As measured, BaSe (cubic, Fm-3m) has an electron affinity of 0.95 eV (298 K).
Task: estimate the PBE result for a rock-salt BaSe(110) slab (slab thickness = 4.7 Å).
Answer: conduction band minimum below the vacuum level 1.8 eV

Task: estimate the rVV10 result for a (100)-oriented film of TaPO₅ (thickness ≈ 10 Å, indices referred to the ordered cell).
Answer: conduction band minimum below the vacuum level 5.1 eV

Q: What does revTPSS give for a 2D form of ordered W₀.₅Mo₀.₅Te₂ (Cm, No. 8) (1-layer-thick film)?
A: The conduction band minimum below the vacuum level is 3.8 eV.

When SnSe2 (P-3m1) is measured, the electron affinity is 5.18 eV (n-type).
Task: estimate the r2SCAN+D3(BJ) result for a 2D form of 4H-SnSe₂ (P6₃mc, No. 186) (1-layer-thick film).
Answer: conduction band minimum below the vacuum level 5.2 eV

Q: What does PBE give for a (001)-oriented film of InCuNa₂P₂ (slab thickness of about 7 Å)?
A: The conduction band minimum below the vacuum level is 2.1 eV.

Task: estimate the LDA result for the (10-10) surface of Cu2InAlO4 (P-3m1) (13.3 Å film).
Answer: conduction band minimum below the vacuum level 5.0 eV

Q: What does PBEsol give for a HgCdBeSe₃(11-20) slab (P3m1, No. 156) (slab thickness = 6.1 Å)?
A: The conduction band minimum below the vacuum level is 4.2 eV.

Task: estimate the PBE result for the (10-10) surface of SnSi3 (P-3m1) (10.5 Å film, hydrogen-capped).
Answer: conduction band minimum below the vacuum level 3.9 eV

Task: estimate the MS2 result for a 2D form of CdI2-type HfS₂ (2L).
Answer: conduction band minimum below the vacuum level 5.2 eV

Q: What does PBE+D3(BJ) give for a 2D form of ordered PtS₀.₄Se₁.₆ (C2/m, No. 12) (1-layer-thick film)?
A: The conduction band minimum below the vacuum level is 4.3 eV.

Task: estimate the PBE result for a (001)-oriented film of SiO₂ (approx. thickness 8 Å, Ge instead of the outermost Si).
Answer: conduction band minimum below the vacuum level 5.2 eV

Q: What does RPBE give for a cubic Mg₂Si(111) slab (slab thickness = 7.3 Å)?
A: The conduction band minimum below the vacuum level is 2.5 eV.

Task: estimate the HSE06@PBE result for an ordered PbS₀.₅Se₀.₅(110) slab (P4/mmm, No. 123) (slab thickness = 12.0 Å).
Answer: conduction band minimum below the vacuum level 3.3 eV

Q: What does PBE+D3(BJ) give for a GaLiS₂(10-10) slab (P-3m1, No. 164) (slab thickness = 15.3 Å)?
A: The conduction band minimum below the vacuum level is 4.8 eV.

Q: What does LDA give for an ordered PbS₀.₄Se₀.₆(110) slab (C2/m, No. 12) (slab thickness = 4.1 Å)?
A: The conduction band minimum below the vacuum level is 4.0 eV.

Q: What does r2SCAN+D4 give for a 2D form of ordered InSe₀.₇₅S₀.₂₅ (C2/m, No. 12) (1-layer-thick film) (remark: doubtful)?
A: The conduction band minimum below the vacuum level is 4.3 eV.

Task: estimate the r2SCAN+D4 result for a 2D form of GaS (R-3m, No. 166) (2L).
Answer: conduction band minimum below the vacuum level 3.6 eV

Task: estimate the vdW-DF-cx result for an InSc₅N₆(010) slab (Cmmm, No. 65) (slab thickness = 20.5 Å).
Answer: conduction band minimum below the vacuum level 3.5 eV

Task: estimate the LDA result for a TlCsClI(110) slab (P4mm, No. 99) (slab thickness = 13.7 Å).
Answer: conduction band minimum below the vacuum level 2.4 eV

Q: What does PBEsol give for a Ge₃SSeTe(010) slab (Cm, No. 8) (slab thickness = 7.9 Å)?
A: The conduction band minimum below the vacuum level is 4.1 eV.

Q: What does rev-vdW-DF2 give for a 2D form of GeSb₂SeTe₃ (R3m, No. 160) (1-layer-thick film) (remark: doubtful)?
A: The conduction band minimum below the vacuum level is 4.5 eV.

In experiments on GaN (P63mc), the electron affinity is 4.1 eV.
Task: estimate the vdW-DF-cx result for a zinc-blende GaN(110) slab (F-43m, No. 216) (slab thickness = 6.4 Å).
Answer: conduction band minimum below the vacuum level 4.4 eV

Task: estimate the PBEsol result for a diamond cubic Sn(001) slab (H-terminated 10.0 Å slab).
Answer: conduction band minimum below the vacuum level 4.5 eV

Task: estimate the PBE+D3(BJ) result for a wurtzite MgTe(10-10) slab (slab thickness = 4.0 Å).
Answer: conduction band minimum below the vacuum level 3.0 eV

Q: What does r2SCAN give for a sheet of BiSbSeTe2 (R3m) (1 layer) (remark: doubtful)?
A: The conduction band minimum below the vacuum level is 4.2 eV.

Task: estimate the PBE result for a CuYOTe(11-20) slab (P3m1, No. 156) (slab thickness = 8.0 Å).
Answer: conduction band minimum below the vacuum level 2.5 eV

Q: What does PBE give for the point defect V_Mo (q = 0) in a sheet of ordered W₀.₅Mo₀.₅S₂ (simulation box of 36 atoms)?
A: The conduction band minimum below the vacuum level is 5.4 eV.

Q: What does HSE06@PBE give for a CaSr₂F₆(11-20) slab (P-3m1, No. 164) (slab thickness = 5.9 Å)?
A: The conduction band minimum below the vacuum level is 0.8 eV.

Q: What does r2SCAN+D3(BJ) give for a vacancy-ordered double perovskite PbCs₂Cl₆(111) slab (slab thickness = 12.5 Å)?
A: The conduction band minimum below the vacuum level is 5.5 eV.

Q: What does PBE+D3(BJ) give for an ordered Cd₀.₅Zn₀.₅Te(11-20) slab (R3m, No. 160) (slab thickness = 9.0 Å)?
A: The conduction band minimum below the vacuum level is 3.5 eV.

Q: What does HSE06 give for an ordered MgTe₀.₂₅Se₀.₇₅(11-20) slab (R3m, No. 160) (slab thickness = 4.3 Å)?
A: The conduction band minimum below the vacuum level is 3.0 eV.

Task: estimate the PBE result for a GeSi₅(100) slab (Imm2, No. 44) (H-terminated 3.9 Å slab).
Answer: conduction band minimum below the vacuum level 3.0 eV